Q: What does LDA give for monoclinic Co2SbAsS2 (space group P21, monoclinic) (+2% axial strain in the [001] direction)?
A: The total energy per atom referenced to zero strain is 5.647 meV per atom and the uniaxial normal stress (compression negative) is 6.043 GPa.

Q: What does r2SCAN give for trigonal TiSi2C3 (space group P3m1, trigonal) (+0.5% (10-10) biaxial strain)?
A: The total energy per atom referenced to zero strain is 0.769 meV per atom and the average of the two in-plane principal stresses (tension taken as positive) is 2.287 GPa.

Task: estimate the MS2 result for tetragonal Al2AsSb (space group P-4m2, tetragonal) (uniaxially strained by -1.5% along [110], zero transverse strain).
Answer: total energy per atom referenced to zero strain 1.863 meV per atom and uniaxial normal stress (compression negative) -1.527 GPa

Q: What does PET-OMat-S (machine-learned potential) give for wurtzite ZnO (space group P63mc, hexagonal) (under +4.5% shear between [0001] and [1-100])?
A: The total energy per atom referenced to zero strain is 3.213 meV per atom and the shearing stress is 1.777 GPa.

Q: What does PET-MAD-S 1.6 (machine-learned potential) give for rhombohedral PdAu2Sn4 (space group R-3m, rhombohedral) (+3% axial strain in the [0001] direction)?
A: The total energy per atom referenced to zero strain is 5.305 meV per atom and the uniaxial normal stress (compression negative) is 2.211 GPa.

Q: What does r2SCAN give for tetragonal Li6S2Se (space group I4/mmm, tetragonal) (+0.75% (001) biaxial strain)?
A: The total energy per atom referenced to zero strain is 0.516 meV per atom and the average of the two in-plane principal stresses (tension taken as positive) is 0.674 GPa.

Q: What does PBEsol give for rutile GeO2 (under +4.5% shear between [001] and [100])?
A: The total energy per atom referenced to zero strain is 8.396 meV per atom and the shearing stress is 6.302 GPa.

Task: estimate the MACE-MPA-0 (machine-learned potential) result for spinel Si3N4 (under +1.8% shear between [001] and [110]).
Answer: total energy per atom referenced to zero strain 2.987 meV per atom and shearing stress 6.242 GPa

Task: estimate the LDA result for BiO2 (space group C2/c) (+3% uniaxial strain along [001]).
Answer: total energy per atom referenced to zero strain 4.516 meV per atom and uniaxial normal stress (compression negative) 3.408 GPa

Q: What does r2SCAN+rVV10+SOC give for rhombohedral Mg2Zn3S4Te (space group R3m, rhombohedral) (-0.75% (0001) biaxial strain)?
A: The total energy per atom referenced to zero strain is 0.963 meV per atom and the average of the two in-plane principal stresses (tension taken as positive) is -0.936 GPa.

Q: What does PET-OMat-S (machine-learned potential) give for L12 NbRh3 (+1.5% (110) biaxial strain)?
A: The total energy per atom referenced to zero strain is 9.901 meV per atom and the average of the two in-plane principal stresses (tension taken as positive) is 6.978 GPa.

Q: What does LDA give for rhombohedral Sb2Te3 (space group R-3m, rhombohedral) (under +3.6% shear between [11-20] and [0001])?
A: The total energy per atom referenced to zero strain is 5.257 meV per atom and the shearing stress is 1.452 GPa.

Q: What does r2SCAN give for orthorhombic Pb2MgSSe2 (space group Imm2, orthorhombic) (+1.5% axial strain in the [100] direction)?
A: The total energy per atom referenced to zero strain is 1.327 meV per atom and the uniaxial normal stress (compression negative) is 1.104 GPa.

Task: estimate the SevenNet-0 (machine-learned potential) result for tetragonal HgTe (space group P42/mnm, tetragonal) (+1.5% biaxial strain parallel to (001), zero out-of-plane strain).
Answer: total energy per atom referenced to zero strain 3.001 meV per atom and average of the two in-plane principal stresses (tension taken as positive) 0.801 GPa

Q: What does GFN1-xTB (tight binding) give for WSe3 (space group Im-3) (-3% biaxial strain in the (001) plane)?
A: The total energy per atom referenced to zero strain is 28.78 meV per atom and the average of the two in-plane principal stresses (tension taken as positive) is -7.825 GPa.

Task: estimate the MACE-MPA-0 (machine-learned potential) result for NaAl2S3I (space group Cm) (-2.25% biaxial strain in the (001) plane, other dimensions held).
Answer: total energy per atom referenced to zero strain 6.747 meV per atom and average of the two in-plane principal stresses (tension taken as positive) -1.897 GPa

Task: estimate the vdW-DF-C09 result for orthorhombic BaLaAgS3 (space group Cmcm, orthorhombic) (-1.5% axial strain in the [001] direction).
Answer: total energy per atom referenced to zero strain 1.432 meV per atom and uniaxial normal stress (compression negative) -1.247 GPa

Q: What does PBEsol give for trigonal AgLi2LaP2 (space group P-3m1, trigonal) (+1.5% axial strain in the [0001] direction)?
A: The total energy per atom referenced to zero strain is 1.468 meV per atom and the uniaxial normal stress (compression negative) is 1.793 GPa.

Q: What does rMS-RPBEl give for tetragonal YRu2GeSi (space group I4mm, tetragonal) (+3% (001) biaxial strain)?
A: The total energy per atom referenced to zero strain is 27.69 meV per atom and the average of the two in-plane principal stresses (tension taken as positive) is 8.346 GPa.

Task: estimate the rVV10 result for tetradymite-type Sb2SeTe2 (space group R-3m, rhombohedral) (under +6.75% shear between [1-100] and [0001]).
Answer: total energy per atom referenced to zero strain 7.427 meV per atom and shearing stress 0.842 GPa

Q: What does PET-MAD-S 1.6 (machine-learned potential) give for monoclinic NaGaAs (space group C2/m, monoclinic) (under +1.12% shear between [001] and [010])?
A: The total energy per atom referenced to zero strain is 0.124 meV per atom and the shearing stress is 0.149 GPa.

Q: What does r2SCAN give for SrMg2P2 (space group P-3m1) (+1.6% uniaxial strain along [0001])?
A: The total energy per atom referenced to zero strain is 1.773 meV per atom and the uniaxial normal stress (compression negative) is 1.576 GPa.

Task: estimate the PET-OMat-S+D3(BJ) (machine-learned potential) result for zincblende AlP (space group F-43m, cubic) (+1.2% axial strain in the [111] direction).
Answer: total energy per atom referenced to zero strain 1.245 meV per atom and uniaxial normal stress (compression negative) 1.720 GPa

Q: What does r2SCAN+rVV10 give for gamma-InSe (under +3.38% shear between [1-100] and [11-20])?
A: The total energy per atom referenced to zero strain is 2.504 meV per atom and the shearing stress is 0.805 GPa.

Task: estimate the rigid-ion Morse (force field) result for CaSnO3 (space group Cmcm) (-1% uniaxial strain along [100]).
Answer: total energy per atom referenced to zero strain 1.196 meV per atom and uniaxial normal stress (compression negative) -3.159 GPa

Task: estimate the MACE-MPA-0 (machine-learned potential) result for monoclinic AuGeTe4 (space group C2/m, monoclinic) (-1.2% (010) biaxial strain).
Answer: total energy per atom referenced to zero strain 1.841 meV per atom and average of the two in-plane principal stresses (tension taken as positive) -0.285 GPa

Q: What does r2SCAN give for orthorhombic MgCdSeS (space group Pmm2, orthorhombic) (-1.5% (001) biaxial strain)?
A: The total energy per atom referenced to zero strain is 4.193 meV per atom and the average of the two in-plane principal stresses (tension taken as positive) is -2.234 GPa.

Task: estimate the PBEsol result for Al6Si5 (space group R-3c) (-0.8% biaxial strain in the (0001) plane).
Answer: total energy per atom referenced to zero strain 1.196 meV per atom and average of the two in-plane principal stresses (tension taken as positive) -1.267 GPa

Q: What does PBEsol+D3(BJ) give for rhombohedral Mg2CdZn2Se5 (space group R3m, rhombohedral) (+1.5% (0001) biaxial strain)?
A: The total energy per atom referenced to zero strain is 3.163 meV per atom and the average of the two in-plane principal stresses (tension taken as positive) is 1.361 GPa.

Q: What does LDA give for monoclinic Mg2V2O7 (space group C2/m, monoclinic) (-0.5% (100) biaxial strain)?
A: The total energy per atom referenced to zero strain is 0.317 meV per atom and the average of the two in-plane principal stresses (tension taken as positive) is -0.885 GPa.

Q: What does EAM (force field) give for tetragonal TiPd7 (space group I4/mmm, tetragonal) (+2.4% biaxial strain parallel to (100), zero out-of-plane strain)?
A: The total energy per atom referenced to zero strain is 17.29 meV per atom and the average of the two in-plane principal stresses (tension taken as positive) is 7.119 GPa.

Q: What does PBEsol give for rhombohedral InGaZnO4 (space group R3m, rhombohedral) (+2% axial strain in the [0001] direction)?
A: The total energy per atom referenced to zero strain is 2.601 meV per atom and the uniaxial normal stress (compression negative) is 3.617 GPa.